Simulation summary

- amorphous Al2O3 with 7.2 OH per nm², reaction [C5H7O2]* + WCl5 → Cl* + [C5H7O2]WCl4 at a full inhibitor layer of acetylacetone (enol) (bound by Hacac + OH* → C5H7O2* + H2O; 3.6 per nm²), 1.11 nm² cell, gas at 10 Pa: transition-state theory on HSE06-D3(BJ)//r2SCAN+rVV10 (remark: not checked against measurements; from a constrained structure, not a true saddle; one patch of a glass that a learned potential made; the slab has a lower form; the true top may be higher; with estimated vibrations) log10 of the forward rate constant from the adsorbed state (s⁻¹) at 400 °C -11.2
- bare W(110) slab, reaction C5H13O2Si* + H2 → C5H14O2Si + H* at a full inhibitor layer of trimethoxy(propyl)silane (bound by Si(nPr)(OMe)3 → SiC5H13O2* + CH2O* + ½ H2; 2.0 per nm²), 1.48 nm² slab cell, gas phase at 10 Pa: transition-state theory on rev-vdW-DF2//r2SCAN+rVV10 (remark: r2SCAN+rVV10 missed its lab check on layers' densities and losses; a higher saddle may lie on the way; the reference surface relaxed to a lower form) log10 of the forward rate constant from the adsorbed state (s⁻¹) at 250 °C 8.7, decadic logarithm of the reverse reaction rate constant, k in s⁻¹, at 250 °C 12.4, base-10 logarithm of the reactive sticking coefficient, 250 °C -6.1
- a-SiO2 with a surface OH coverage of 4.1 per nm², reaction O-[C3H9Si]* + HfCl4 → O-HfCl3* + [C3H9Si]Cl at a full inhibitor layer of (dimethylamino)trimethylsilane (bound by SiMe3(NMe2) + H* → SiC3H9* + C2H7N; 2.8 per nm²), 1.45 nm² slab cell, gas phase at 10 Pa: transition-state theory on rev-vdW-DF2//r2SCAN+rVV10 (remark: not checked against measurements; one patch of a glass that a learned potential made; the slab has a lower form; with estimated vibrations) log10 of the forward rate constant from the adsorbed state (s⁻¹) at 250 °C -2.7
- amorphous Si3N4 with 4.3 NH2 and 4.3 NH per nm², reaction [CHO2]* + MoCl5 → Cl* + [CHO2]MoCl4 at a full inhibitor layer of HCOOH (bound by HCOOH + NH2* → CHO2* + NH3; 4.3 per nm²), less one molecule per cell,, 1.16 nm² cell, gas at 10 Pa: transition-state theory on optB88-vdW//r2SCAN+rVV10 (remark: not checked against measurements; an unconfirmed saddle; its edge-sharing tetrahedra may be unusually reactive; one patch of a glass that a learned potential made; the slab has a lower form; with estimated vibrations) log10 of the forward rate constant from the adsorbed state (s⁻¹) at 400 °C 0.3
- bare Ru(0001) slab, reaction Hf(NMe2)4 → Hf(NMe2)3* + NMe2* (Hf(NMe2)4 = tetrakis(dimethylamido)hafnium) at a full inhibitor layer of 3-hexyne (bound by hexyne → C6H9* + ½ H2; 3.2 per nm²), less one molecule per cell,, 1.57 nm² slab cell, gas phase at 10 Pa: transition-state theory on optB88-vdW//r2SCAN+rVV10 (remark: not checked against measurements; from a constrained structure, not a true saddle; with estimated vibrations) log10 of the forward rate constant from the adsorbed state (s⁻¹) at 250 °C -11.7
- amorphous HfO2 with 6.7 OH per nm², reaction GeH4 → GeH3* + H*, 1.19 nm² cell, gas at 10 Pa: transition-state theory on optB88-vdW//r2SCAN+rVV10 (remark: r2SCAN+rVV10 missed its lab check on sticking probabilities; one patch of a glass that a learned potential made; with estimated vibrations) log10 of the forward rate constant from the adsorbed state (s⁻¹) at 250 °C -3.4
- bare Co(0001) slab, reaction [C6H5N]H* + CoCp2 → [C6H5N]Co(C5H5)* + CpH (CoCp2 = bis(cyclopentadienyl)cobalt) at a full inhibitor layer of aniline (bound by aniline → C6H6N* + ½ H2; 2.0 per nm²), less one molecule per cell,, 1.47 nm² slab cell, gas phase at 10 Pa: transition-state theory on optB88-vdW//r2SCAN+rVV10 (remark: not checked against measurements; a structure isn't fully relaxed; from a constrained structure, not a true saddle; with estimated vibrations) log10 of the forward rate constant from the adsorbed state (s⁻¹) at 250 °C -15.4
- a-Ta2O5 with a surface OH coverage of 4.7 per nm², reaction O-H* + Hf(MeCp)2Me2 → O-Hf(MeCp)Me2* + MeCpH (Hf(MeCp)2Me2 = dimethylbis(methylcyclopentadienyl)hafnium), 1.27 nm² slab cell, gas phase at 10 Pa: transition-state theory on rev-vdW-DF2//r2SCAN+rVV10 (remark: this method missed its lab check on sticking probabilities; one patch of a glass that a learned potential made; the slab has a lower form; with estimated vibrations) log10 of the forward rate constant from the adsorbed state (s⁻¹) at 250 °C 1.1
- bare Mo(110), reaction Mo(PhEt)2 → C16H19Mo* + H* (by C-H scission; Mo(PhEt)2 = bis(ethylbenzene)molybdenum) at a full inhibitor layer of trimethoxy(propyl)silane (bound by Si(nPr)(OMe)3 → SiC5H13O2* + CH2O* + ½ H2; 2.0 per nm²), less one molecule per cell,, 1.54 nm² cell, gas at 10 Pa: transition-state theory on optB88-vdW//r2SCAN+rVV10 (remark: not checked against measurements; from a constrained structure, not a true saddle; with estimated vibrations) log10 of the forward rate constant from the adsorbed state (s⁻¹) at 250 °C 12.7, decadic logarithm of the reverse reaction rate constant, k in s⁻¹, at 250 °C 2.0, base-10 logarithm of the reactive sticking coefficient, 250 °C 0.0
- Cu2O(100) with 5.6 bridging OH per nm² (a model of copper's native oxide), reaction HfCl4 → HfCl3* + Cl* at a full inhibitor layer of butanethiol (bound by BuSH + OH* → C4H9S* + H2O; 5.6 per nm²), less one molecule per cell,, 1.43 nm² cell, gas at 10 Pa: transition-state theory on optB88-vdW//r2SCAN+rVV10 (remark: not checked against measurements; from a constrained structure, not a true saddle; the top may be a constrained point on the way into the layer; with estimated vibrations) log10 of the forward rate constant from the adsorbed state (s⁻¹) at 250 °C 2.8
- bare C54-TiSi2(001), reaction HfCpCl3 → HfCl3* + C5H5* (HfCpCl3 = trichloro(cyclopentadienyl)hafnium), 1.57 nm² cell, gas at 10 Pa: transition-state theory on rev-vdW-DF2//r2SCAN+rVV10 (remark: this method missed its lab check on sticking probabilities; a higher saddle may lie on the way; includes a rearrangement of the surface; other bonds change too; the slab has a lower form; with estimated vibrations) log10 of the forward rate constant from the adsorbed state (s⁻¹) at 250 °C 10.2
- clean TiN (100) facet, reaction [C5H4N]* + Ru(dmbd)(CO)3 → [C5H4N]Ru(dmbd)(CO)2* + CO (Ru(dmbd)(CO)3 = tricarbonyl(2,3-dimethylbutadiene)ruthenium) at a full inhibitor layer of pyridine (bound by pyridine → C5H4N* + ½ H2; 4.5 per nm²), 1.78 nm² slab cell, gas phase at 10 Pa: transition-state theory on rev-vdW-DF2//r2SCAN+rVV10 (remark: not checked against measurements; a structure isn't fully relaxed; from a constrained structure, not a true saddle; its electronic state is in doubt; with estimated vibrations) log10 of the forward rate constant from the adsorbed state (s⁻¹) at 250 °C -48.9